{"formula": "KAsOF4(11-1)", "sg": "P2_1/c, #14", "case": "top layer F (out of 3 F), then 2 F (out of 3 F) and O", "xc": "r²SCAN", "filled surface states above valence top [eV]": 0.14, "tensile surface stress averaged over directions [N/m]": 0.2}
{"formula": "Cs2MgCl4(101)", "sg": "Pnma, #62", "case": "top layer half a plane of Cl, then half a plane of Cl and CsMg", "xc": "r²SCAN+rVV10", "filled surface states above valence top [eV]": 0.73, "tensile surface stress averaged over directions [N/m]": -0.1}
{"formula": "Hf(SeO3)2", "sg": "P21/c", "case": "(10-2) surface, ending in O over O and O", "xc": "r²SCAN", "filled surface states above valence top [eV]": 1.04, "tensile surface stress averaged over directions [N/m]": 0.9}
{"formula": "BaAgTeF", "sg": "P4/nmm", "case": "(102) surface, ending in AgF over Te", "xc": "r²SCAN+rVV10", "filled surface states above valence top [eV]": 0.32, "tensile surface stress averaged over directions [N/m]": 0.4}
{"formula": "RbSbF6", "sg": "R-3", "case": "(11-20) surface, ending in F over F and F", "xc": "r²SCAN", "filled surface states above valence top [eV]": 0.17, "tensile surface stress averaged over directions [N/m]": 0.1}
{"formula": "Ba3TiS5", "sg": "I4/mcm", "case": "(101) surface, ending in half a plane of S over Ba", "xc": "r²SCAN+rVV10", "filled surface states above valence top [eV]": 0.40, "tensile surface stress averaged over directions [N/m]": 0.4}
{"formula": "MgSiTeO6(10-10)", "sg": "P-31c, #163", "case": "top layer SiO2 (out of SiTeO2), then 2 O, Te (out of SiTeO2) and 2 O", "xc": "r²SCAN", "filled surface states above valence top [eV]": 0.73, "empty surface states below conduction bottom [eV]": 1.95, "tensile surface stress averaged over directions [N/m]": -1.8}
{"formula": "Ba10(PO4)6S", "sg": "P-3", "case": "(01-11) surface, ending in O over Ba, O, O, PO, Ba, O, Ba, O, P and BaO3", "xc": "r²SCAN", "filled surface states above valence top [eV]": 0.22, "empty surface states below conduction bottom [eV]": 0.31, "tensile surface stress averaged over directions [N/m]": 0.0}
{"formula": "Gd2ZnO4(311)", "sg": "C2/m, #12", "case": "top layer Gd2ZnO, then 3 O", "xc": "r²SCAN", "filled surface states above valence top [eV]": 0.14, "tensile surface stress averaged over directions [N/m]": 0.4}
{"formula": "C6H6CuN5(011)", "sg": "Pmmn, #59", "case": "top layer 3 H (out of CuH5), then C, N (out of C2NH), C, C2H (out of C2NH), 2 N, N, half a plane of C, CuH2 (out of CuH5) and C", "xc": "r²SCAN+rVV10", "filled surface states above valence top [eV]": 0.11, "tensile surface stress averaged over directions [N/m]": -0.1}
{"formula": "CuTaO3", "sg": "C2/m", "case": "(110) surface, ending in O over O and Cu", "xc": "r²SCAN", "filled surface states above valence top [eV]": 0.89, "tensile surface stress averaged over directions [N/m]": 0.8}
{"formula": "Ca2BN2H(210)", "sg": "Pnma, #62", "case": "top layer N, then H", "xc": "r²SCAN", "filled surface states above valence top [eV]": 0.16, "tensile surface stress averaged over directions [N/m]": 0.2}
{"formula": "GaSbO4(131)", "sg": "Cmmm, #65", "case": "top layer O, then O and GaSb", "xc": "r²SCAN", "filled surface states above valence top [eV]": 0.10, "tensile surface stress averaged over directions [N/m]": 1.2}
{"formula": "SrBON(10-2)", "sg": "P2_1/c, #14", "case": "top layer O, then B", "xc": "r²SCAN", "filled surface states above valence top [eV]": 0.38, "empty surface states below conduction bottom [eV]": 0.84, "tensile surface stress averaged over directions [N/m]": 0.2}
{"formula": "SnSiO3(001)", "sg": "P2/c, #13", "case": "top layer half a plane of O, then O, O and Sn2O", "xc": "r²SCAN", "filled surface states above valence top [eV]": 0.13, "empty surface states below conduction bottom [eV]": 0.49, "tensile surface stress averaged over directions [N/m]": 0.5}
{"formula": "Ba3CoRu2O9(010)", "sg": "Cmcm, #63", "case": "top layer half a plane of Ba2Co2, then O", "xc": "r²SCAN+U", "filled surface states above valence top [eV]": 0.24, "empty surface states below conduction bottom [eV]": 0.22, "tensile surface stress averaged over directions [N/m]": 0.0}
{"formula": "LaB3O6(110)", "sg": "C2/c, #15", "case": "top layer O, then O and B", "xc": "r²SCAN", "filled surface states above valence top [eV]": 0.55, "tensile surface stress averaged over directions [N/m]": 1.2}
{"formula": "InNbF6", "sg": "Fm-3m", "case": "(100) surface, ending in F over InNbF4", "xc": "r²SCAN", "filled surface states above valence top [eV]": 0.30, "tensile surface stress averaged over directions [N/m]": 0.1}
{"formula": "SrCu2O2(101)", "sg": "I4_1/amd, #141", "case": "top layer half a plane of Cu, then SrO", "xc": "r²SCAN", "filled surface states above valence top [eV]": 0.22, "empty surface states below conduction bottom [eV]": 0.68, "tensile surface stress averaged over directions [N/m]": 0.7}
{"formula": "wadeite-type Rb2TiSi3O9(10-10)", "case": "top layer half a plane of O, then O", "xc": "r²SCAN", "filled surface states above valence top [eV]": 0.27, "empty surface states below conduction bottom [eV]": 0.18, "tensile surface stress averaged over directions [N/m]": 1.2}
{"formula": "Na5VO5(100)", "sg": "Pbcm, #57", "case": "top layer half a plane of Na2O2, then 2 O", "xc": "r²SCAN", "filled surface states above valence top [eV]": 0.45, "tensile surface stress averaged over directions [N/m]": 0.4}
{"formula": "Sr3AlHO4", "sg": "I4/mcm", "case": "(101) surface, ending in half a plane of HO2 over Sr, O, SrAl, O, Sr, HO2 and Sr", "xc": "r²SCAN", "filled surface states above valence top [eV]": 0.37, "empty surface states below conduction bottom [eV]": 1.40, "tensile surface stress averaged over directions [N/m]": 0.8}
{"formula": "Sr2Co(PO4)2(100)", "sg": "P2_1/c, #14", "case": "top layer half a plane of Sr2O2, then PO", "xc": "r²SCAN+U", "filled surface states above valence top [eV]": 0.37, "tensile surface stress averaged over directions [N/m]": 0.6}
{"formula": "α-BBO (BaB2O4)", "case": "(10-17)-oriented surface, top layer O, then O (out of BO), B, BaO2, B (out of BO) and 2 O", "xc": "r²SCAN", "filled surface states above valence top [eV]": 1.10, "tensile surface stress averaged over directions [N/m]": 0.2}
{"formula": "ZnIrF6(0001)", "sg": "R-3, #148", "case": "top layer half a plane of Zn, then 3 F", "xc": "r²SCAN", "filled surface states above valence top [eV]": 0.19, "tensile surface stress averaged over directions [N/m]": -1.2}
{"formula": "C5H9CdClN2S3(010)", "sg": "P-1, #2", "case": "top layer S, then C, H, H and H", "xc": "r²SCAN+rVV10", "filled surface states above valence top [eV]": 0.67, "tensile surface stress averaged over directions [N/m]": 0.1}
{"formula": "(NH4)2PaF7(10-1)", "sg": "P2_1/c, #14", "case": "top layer F, then F", "xc": "r²SCAN+rVV10", "filled surface states above valence top [eV]": 0.19, "tensile surface stress averaged over directions [N/m]": 0.4}
{"formula": "Ca3Cr3(PO4)4(100)", "sg": "P-1, #2", "case": "top layer Ca, then O", "xc": "r²SCAN+U", "filled surface states above valence top [eV]": 0.10, "tensile surface stress averaged over directions [N/m]": -0.2}
{"formula": "MnSiO3(110)", "sg": "C2/c, #15", "case": "top layer O, then Mn", "xc": "r²SCAN+U", "filled surface states above valence top [eV]": 0.34, "tensile surface stress averaged over directions [N/m]": 2.1}
{"formula": "Ca2SiS4(100)", "sg": "Pnma, #62", "case": "top layer Ca, then 2 S", "xc": "r²SCAN", "filled surface states above valence top [eV]": 0.82, "tensile surface stress averaged over directions [N/m]": -1.5}
{"formula": "NaCrSi2O6 pyroxene(100)", "case": "top layer half a plane of NaCr, then O", "xc": "r²SCAN+U", "filled surface states above valence top [eV]": 0.70, "empty surface states below conduction bottom [eV]": 0.52, "tensile surface stress averaged over directions [N/m]": -3.1}
{"formula": "LaCuO2", "sg": "P63/mmc", "case": "(10-12) surface, ending in half a plane of O over half a plane of O and CuO", "xc": "r²SCAN", "filled surface states above valence top [eV]": 0.16, "empty surface states below conduction bottom [eV]": 0.15, "tensile surface stress averaged over directions [N/m]": 0.8}